Calculated properties

PET-MAD-S 1.6 (machine-learned potential) predicts that Li2HgSnS2Te2 (C2) has a wavenumber of the lowest-lying optical phonon at the Brillouin zone centre (negative if imaginary) of 37.94 cm-1.

GGA-PBEsol gives RhNiF6 (R-3) a volume per atom of 11.7 Å³ per atom.

r2SCAN meta-GGA gives Pt3Si (C2/m) (+1.5% biaxial strain in the (001) plane) an average DOS within approximately ±0.2 eV of the Fermi level of 0.201 states/eV per atom, an energy difference ΔE with respect to the unstrained lattice of 5.393 meV atom⁻¹ and an average in-plane stress (tensile positive) of 3.782 GPa.

GGA-PBEsol predicts that Ru2Ge3 (R-3c) (+1% equibiaxial strain in (10-10), other strain components zero) has an energy difference ΔE with respect to the unstrained lattice of 3.546 meV atom⁻¹ and an average in-plane stress (tensile positive) of 3.551 GPa.

r2SCAN meta-GGA gives Ir3Cr (Pm-3m) a bulk modulus of 315 GPa.

PET-MAD-S 1.6 (machine-learned potential) predicts that Hg2Zn2SSe3 (P3m1) (+0.8% isotropic strain within the (0001) plane) has an energy difference ΔE with respect to the unstrained lattice of 0.958 meV atom⁻¹ and an average in-plane stress (tensile positive) of 0.752 GPa.

r2SCAN+D3(BJ) gives C4HN5 (P2_1/c) a reciprocal of the direction-averaged inverse hole effective mass of 5.339 m_0.

GGA-PBEsol gives WMoIn2N6 (R3) a reciprocal of the direction-averaged inverse hole effective mass of 0.920 m_0, an arithmetic mean of the Voigt and Reuss shear moduli of 67.51 GPa, an isotropic Young's modulus in the Voigt–Reuss–Hill (VRH) scheme of 179.5 GPa, an elastic constant C11 of 339.1 GPa and an elastic constant C12 of 153.8 GPa.

GGA-PBEsol predicts that In2Au5Cu (Pmm2) (-2% isotropic strain within the (010) plane) (remark: doubtful: the k-mesh, or the interpolation on it, may be too coarse) has an average DOS within approximately ±0.2 eV of the Fermi level of 0.328 states/eV per atom.

r2SCAN meta-GGA gives Ga5InAg (P4/mmm) (+1.2% isotropic strain within the (110) plane) a unit cell dimension a of 4.057 Å, a length of lattice vector c of 8.407 Å, a ρ of 6.860 g/cm^3, an average nearest-neighbor distance of 2.835 Å, a minimum first-shell distance around Ag of 2.815 Å and a distance from silver to the furthest atom in its first coordination sphere of 2.921 Å.

r2SCAN meta-GGA predicts that Ir4Zn3In3 (P2/m) has a formation energy of -0.13 eV/atom.

HSE06 hybrid DFT predicts that TiIrO4 (Cmmm) (remark: doubtful: it includes the strain energy of another functional's geometry) has an energy difference ΔE with respect to the I41md ordered configuration of 2.741 meV atom⁻¹.

BEEF-vdW predicts that Fe7Ni2 (P-3m1) (+3.6% biaxial strain in the (0001) plane) has a total magnetic moment per atom of 2.19 μB per atom.

GGA-PBEsol gives Zn3Ni6V2Ta (Cmmm) an average DOS within approximately ±0.4 eV of the Fermi level of 0.649 states/eV per atom, an arithmetic mean of the Voigt and Reuss shear moduli of 87.21 GPa, an isotropic Young's modulus in the Voigt–Reuss–Hill (VRH) scheme of 227.8 GPa, a polycrystalline Poisson's ratio ν (Hill average) of 0.306, a longitudinal acoustic velocity (polycrystalline average) of 5.677 km/s and a transverse wave speed c_T in a polycrystalline solid of 3.000 km/s.

HSE06 hybrid DFT predicts that Pb2Cd4Se3Te3 (Cm) (at 1.5 GPa) has an electron effective mass of 0.39 m_0.

rSCAN gives half-Heusler PtTiGe (-0.75% [110] uniaxial strain) a reciprocal of the direction-averaged inverse hole effective mass of 0.649 m_0, an energy difference ΔE with respect to the unstrained lattice of 0.629 meV atom⁻¹ and a stress along the uniaxial loading direction (positive for tension) of -1.366 GPa.

HSE06 hybrid DFT gives PdTa (P4/nmm) a volume per atom of 16.4 Å³ per atom.

r2SCAN meta-GGA gives Sn4Ni2Ag (R-3m) a volume per atom of 19.9 Å³ per atom.

PBEsol+D3(BJ) gives Cd3SnS4 (Pm) (remark: doubtful: it includes the strain energy of another functional's geometry) a formation energy of -0.53 eV/atom.

r2SCAN+D3(BJ) predicts that Hf3SSeTe4 (P3m1) (at 6 GPa) has a volume per atom of 24.7 Å³ per atom.

As measured, SmSF (P4/nmm) has a = 3.87, c = 6.88 Å (PbFCl type, X-ray powder diffraction) and a density of 6.49 g/cm³ (tetragonal PbFCl type, X-ray density). GGA-PBEsol gives SmSF (P4/nmm) a unit cell dimension a of 3.853 Å, a length of lattice vector c of 6.832 Å, a ρ of 6.597 g/cm^3, an average nearest-neighbor distance of 2.595 Å, a minimum first-shell distance around Sm of 2.470 Å and a distance from samarium to the furthest atom in its first coordination sphere of 2.470 Å.

HSE06+BSE gives BiNbO4 (C2/c) a real part of the complex refractive index at 589 nm with excitonic effects of 2.629.

PET-OMat-S (machine-learned potential) gives CdGeS2 (P4/mmm) (on the lattice of MgGeS2) an elastic constant C44 of 25.30 GPa, a polycrystalline Poisson's ratio ν (Hill average) of 0.310, a longitudinal acoustic velocity (polycrystalline average) of 5.156 km/s, a transverse wave speed c_T in a polycrystalline solid of 2.706 km/s and an elastic Debye temperature θ_D of 337.4 K.

r2SCAN meta-GGA gives lutetium trifluoride (LuF3) (Pmmn) an electron effective mass of 0.60 m_0.

r2SCAN+rVV10 gives Mo3TiSe6Te2 (Imm2) (2 GPa) a calculated electronic band gap of 0.00 eV.

HSE06+D3 gives SnHfS4 (C2/m) (+3% isotropic strain within the (100) plane) a calculated min. direct gap of 1.275 eV, an energy difference ΔE with respect to the unstrained lattice of 18.85 meV atom⁻¹ and an average in-plane stress (tensile positive) of 4.185 GPa.

N12 gives epsilon-iron monosilicide (-1.5% isotropic strain within the (110) plane) a volume per atom of 10.7 Å³ per atom.

r2SCAN meta-GGA predicts that Ba2Pd6GaAs (R-3m) (-1% uniaxial strain along [0001]) has an energy difference ΔE with respect to the unstrained lattice of 0.467 meV atom⁻¹ and a stress along the uniaxial loading direction (positive for tension) of -0.641 GPa.

GGA-PBEsol predicts that Mg2TiSiN4 (Pmn21) (+1.5% biaxial strain in the (001) plane, other dimensions held) has a calculated min. direct gap of 2.854 eV.

r2SCAN meta-GGA gives Au2Rh4Sc2B (I4/mmm) a formation energy of -0.76 eV/atom.

DFT-LDA gives PbCaK2Br6 (Fm-3m) (remark: doubtful: it includes the strain energy of another functional's geometry) a formation energy of -1.74 eV/atom.

vdW-DF2 gives Cr2Ti3C2N3 (I4mm) (remark: doubtful) a volume per atom of 10.0 Å³ per atom.